{"formula": "a single Ru adatom on Cu(111) with Ni in a quarter of its top layer", "xc": "transition-state theory on PBEsol with r2SCAN+rVV10's prefactor", "remark": "not checked against measurements; the added element's arrangement is assumed", "hopping rate per path in the easiest direction at 25 °C [s⁻¹]": 740, "hopping rate per path in the easiest direction at 100 °C [s⁻¹]": 58000, "hopping rate per path in the easiest direction at 250 °C [s⁻¹]": 8.3e+06, "hopping rate per path in the easiest direction at 400 °C [s⁻¹]": 1.3e+08}
{"formula": "a single Cu adatom on W(110) with In in a quarter of its top layer", "xc": "transition-state theory on PBEsol with r2SCAN+rVV10's prefactor", "remark": "not checked against measurements; the added element's arrangement is assumed", "hopping rate per path in the easiest direction at 25 °C [s⁻¹]": 0.030, "hopping rate per path in the easiest direction at 100 °C [s⁻¹]": 20, "hopping rate per path in the easiest direction at 250 °C [s⁻¹]": 34000, "hopping rate per path in the easiest direction at 400 °C [s⁻¹]": 2.1e+06}
{"formula": "Ti monomer on Ru(0001)", "xc": "transition-state theory on r2SCAN+rVV10", "remark": "this method missed its lab check on barriers; the program warned about an electronic state", "hopping rate per path in the easiest direction at 25 °C [s⁻¹]": 730000, "hopping rate per path in the easiest direction at 100 °C [s⁻¹]": 1.6e+07, "hopping rate per path in the easiest direction at 250 °C [s⁻¹]": 5.5e+08, "hopping rate per path in the easiest direction at 400 °C [s⁻¹]": 3.9e+09}
{"formula": "a single Ir adatom on Mo(110) under 1.5% of biaxial compression", "xc": "transition-state theory on PBEsol with r2SCAN+rVV10's prefactor", "remark": "not checked against measurements", "hopping rate per path in the easiest direction at 25 °C [s⁻¹]": 0.012, "hopping rate per path in the easiest direction at 100 °C [s⁻¹]": 8.2, "hopping rate per path in the easiest direction at 250 °C [s⁻¹]": 13000, "hopping rate per path in the easiest direction at 400 °C [s⁻¹]": 810000}